| Compound | Space group | Case | Method | Remark | Result |
|---|---|---|---|---|---|
| ordered Sn$_{0.75}$Ge$_{0.25}$O | Pm | - | rVV10 | - | computed smallest direct gap 2.111 eV |
| PdZr$_2$N | R3m | - | r²SCAN | - | phonon-limited resistivity at 300 K 68 μΩ cm |
| Ta3Mo5 | C2 | - | HSEsol | - | volume 16 Å³ per atom |
| Ru2HfSi | P4/mmm | - | PBEsol | - | volume 14 Å³ per atom |
| Sn$_2$Cu$_2$Ni | P$\bar{6}$m2 | shear strain of +1.2% between the [1$\bar{1}$00] and [0001] directions | MACE-MPA-0 (machine-learned potential) | without LO-TO splitting | highest zone-center phonon 221 cm⁻¹ |
| Al$_5$InP$_3$N$_3$ | P3m1 | - | PET-MAD-S 1.6 (machine-learned potential) | - | bulk modulus 110 GPa |
| Y2PtTe | R3m | - | rev-vdW-DF2 | - | density of states within about 0.2 eV of the Fermi level 0.322 states/eV per atom; mean Fermi velocity 3.285 10⁵ m/s |
| CoMnSrAs$_2$ | F222 | - | PBEsol | - | density of states within about 0.4 eV of the Fermi level 0.699 states/eV per atom; shear modulus (Hill average) 36.29 GPa; Young's modulus (Hill average) 93.84 GPa; highest zone-centre vibration of the computed cell 315.6 cm⁻¹; largest spin moment on one atom 1.484 μB; Poisson's ratio (Hill average) 0.293 |
| ZnCu$_2$I$_4$ | I$\bar{4}$2m | +2% axial strain along [100] at fixed cross-section | GFN1-xTB (tight binding) | - | energy relative to the unstrained cell 1.138 meV/atom; uniaxial stress, positive in tension 0.539 GPa |
| ZnAu$_2$LaSi | I$\bar{4}$m2 | - | PET-OMat-S (machine-learned potential) | - | lowest optical phonon at the zone centre (negative if imaginary) 34.77 cm⁻¹ |
| V3Se2 | I4/mmm | - | vdW-DF-cx | - | density of states within about 0.2 eV of the Fermi level 0.658 states/eV per atom |
| AlPt$_2$TiSr | I$\bar{4}$m2 | - | MACE-MPA-0 (machine-learned potential) | - | bulk modulus 83 GPa |
| Ag$_3$AuTi$_2$ | P4mm | - | r²SCAN+rVV10 | - | density of states within about 0.2 eV of the Fermi level 0.449 states/eV per atom; spin polarisation near the Fermi level 35.36 %; largest spin moment on one atom 0.577 μB |
| AlNbO4 | F-43m | - | BLYP | - | bulk modulus 88 GPa |
| AlRh$_7$ | Fm$\bar{3}$m | - | r²SCAN | - | phonon-limited resistivity at 300 K 8 μΩ cm |
| EuOCl | R$\bar{3}$m | - | PBEsol | - | magnetic moment 2.0 μB per atom |